Computed values

With DFT-PBEsol, we obtain for Heusler Ni2MgSn (110) (6.5 Å film) a mean distance to the nearest neighbour of 2.555 Å, a distance between the film's outermost nuclei of 4.679 Å and a shortest distance between two atoms of 2.440 Å.
With DFT-PBEsol, we obtain for the (11-20) surface of MgZnO2 (P3m1) (6.5 Å film) a mean distance to the nearest neighbour of 1.905 Å, a distance between the film's outermost nuclei of 4.978 Å and a shortest distance between two atoms of 1.864 Å.
With DFT-PBEsol, we obtain for the (11-20) surface of MnCo (P-6m2) (7.3 Å film) (remark: doubtful) a mean distance to the nearest neighbour of 2.328 Å, a distance between the film's outermost nuclei of 5.917 Å and a shortest distance between two atoms of 2.311 Å.
With DFT-PBE, we obtain for a (100)-oriented surface of hafnium titanate (HfTiO4) (C2/m) (10.2 Å film) a mean distance to the nearest neighbour of 1.953 Å, a distance between the film's outermost nuclei of 8.574 Å and a shortest distance between two atoms of 1.892 Å.
Calculations on tetragonal platinum(II) oxide (101) (10.7 Å film) with DFT-PBEsol yield a mean distance to the nearest neighbour of 2.002 Å, a distance between the film's outermost nuclei of 9.156 Å and a shortest distance between two atoms of 1.956 Å.
With DFT-PBEsol, we obtain for the (001) surface of Mo (Im-3m) (7.8 Å film) a mean distance to the nearest neighbour of 2.635 Å, a distance between the film's outermost nuclei of 5.964 Å and a shortest distance between two atoms of 2.611 Å.
Calculations on hexagonal close-packed platinum (11-20) (8.3 Å film) with DFT-PBE yield a mean distance to the nearest neighbour of 2.632 Å, a distance between the film's outermost nuclei of 6.589 Å and a shortest distance between two atoms of 2.619 Å.
With DFT (r2SCAN), we obtain for Hf3Si2 (100) (P4/mbm) (10.5 Å film) a mean distance to the nearest neighbour of 2.603 Å, a distance between the film's outermost nuclei of 9.132 Å and a shortest distance between two atoms of 2.404 Å.
Calculations on MnP-type cobalt arsenide (010) (5.2 Å film) with DFT-PBE yield a mean distance to the nearest neighbour of 2.270 Å, a distance between the film's outermost nuclei of 3.595 Å and a shortest distance between two atoms of 2.247 Å.
Calculations on the (11-20) surface of InGaPSb (P3m1) (8.4 Å film) with DFT-PBEsol yield a mean distance to the nearest neighbour of 2.453 Å, a distance between the film's outermost nuclei of 7.108 Å and a shortest distance between two atoms of 2.296 Å.
With DFT (r2SCAN), we obtain for In2GaAsSb2 (010) (Imm2) (5.7 Å film) a mean distance to the nearest neighbour of 2.810 Å, a distance between the film's outermost nuclei of 3.955 Å and a shortest distance between two atoms of 2.700 Å.
With DFT-PBE, we obtain for Al2NP (11-20) (P3m1) (8.7 Å film) a mean distance to the nearest neighbour of 1.987 Å, a distance between the film's outermost nuclei of 8.069 Å and a shortest distance between two atoms of 1.812 Å.
Calculations on TiVC2 (10-10) (R-3m) (4.3 Å film) with DFT-PBE yield a mean distance to the nearest neighbour of 1.963 Å, a distance between the film's outermost nuclei of 3.616 Å and a shortest distance between two atoms of 1.874 Å.
Calculations on a (0001)-oriented surface of hafnium carbide (HfC) (P63/mmc) (4.6 Å film) with DFT-PBE yield a mean distance to the nearest neighbour of 2.157 Å, a distance between the film's outermost nuclei of 2.183 Å and a shortest distance between two atoms of 2.157 Å.
Calculations on the (110) surface of zinc-blende AlAs (F-43m) (6.0 Å film) with DFT (r2SCAN) yield a mean distance to the nearest neighbour of 2.438 Å, a distance between the film's outermost nuclei of 4.439 Å and a shortest distance between two atoms of 2.421 Å.
With rev-vdW-DF2, we obtain for HfPtS4 (P2/m) (remark: doubtful: the cell's symmetry or starting geometry may have kept it from a lower structure) a mean distance to the nearest neighbour of 2.452 Å and a mean spacing of the layers of 5.736 Å.